At the PBE0-D4//rev-vdW-DF2 level, solid Al2Cu2(OiPr)10 (type: molecular crystal, space group: P21/c, Z (primitive): 2, model: ordered (actual crystal disordered)) (remark: the same calculation in rev-vdW-DF2 missed its lab check on differences between like compounds) shows a ΔE_sub (static, no vibrations) of 162.5 kJ mol⁻¹, a Δ_subH at 298 K (approximated by static Δ_subE − 2RT) of 157.5 kJ mol⁻¹ and a van der Waals (D4) contribution to the static-lattice sublimation energy of 189.9 kJ mol⁻¹.
According to PBE0-D4//rev-vdW-DF2, the sublimation 1/2 Li2(C11H25N2Si)2(s) → LiC11H25N2Si(g) (C11H25N2Si has SMILES CC(C)[N-][Si](C)(C)CN1CCCCC1) (C2/c molecular crystal with 2 formula units in the primitive unit cell) (remark: the same calculation in rev-vdW-DF2 missed its lab check on differences between like compounds) has a ΔE_sub (static, no vibrations) of 157.0 kJ mol⁻¹ and a Δ_subH at 298 K (approximated by static Δ_subE − 2RT) of 152.1 kJ mol⁻¹.
At the r2SCAN-D4//rev-vdW-DF2 level, the sublimation 1/2 Mg2(C9H20NSi)4(s) → MgC18H40N2Si2(g) (C9H20NSi has SMILES C[Si](C)(C)[N-]C1CCCCC1) (molecular solid crystallizing in P-1, primitive cell containing 1 formula unit) (remark: the same calculation in rev-vdW-DF2 missed its lab check on differences between like compounds) shows a ΔE_sub (static, no vibrations) of 195.2 kJ mol⁻¹ and an enthalpy of sublimation at 298 K of 189.0 kJ mol⁻¹.
According to r2SCAN-D4//rev-vdW-DF2, solid Nb(hmds)(CH2tBu)2(C3H9NSi) (CH2tBu has SMILES CC(C)(C)[CH2-], C3H9NSi has SMILES C[Si](C)(C)[N-2]) (molecular solid in P-1, primitive cell of 4 formula units, assumed to pack like the corresponding tantalum compound) (remark: the same calculation in rev-vdW-DF2 missed its lab check on differences between like compounds) has a ΔE_sub (static, no vibrations) of 113.2 kJ mol⁻¹, a Δ_subH at 298 K (approximated by static Δ_subE − 2RT) of 108.2 kJ mol⁻¹ and a van der Waals (D4) contribution to the static-lattice sublimation energy of 86.9 kJ mol⁻¹.